Calculated properties

initially bare Ta(110), after adsorbing 1.1 Cl per nm², reaction Cl(g) → Cl(surface), 0.92 nm² cell; r2SCAN+rVV10 (remark: this method missed its lab check); average reaction energy from zero to this coverage -5.04 eV
monoclinic HfO2 in P21/c, silicon–tungsten defect pair (Si_{Hf}–W_{Hf}), charge -1, spin 1/2, about C1 symmetry, nucleus: O with 1 Si at 1.67 Å and 2 Hf at 2.11 to 2.19 Å, 4.89 Å from the atom with the most spin; DD-PBE0 on HSE06 geometries (remark: may be spin-contaminated); isotropic ¹⁷O HFCC 62.4 MHz; ¹⁷O dipolar hyperfine coupling T (A∥ = a_iso + 2T) 8.51 MHz; C_Q(¹⁷O) -3.34 MHz; net unpaired spin inside the atomic Voronoi polyhedron -0.052 electrons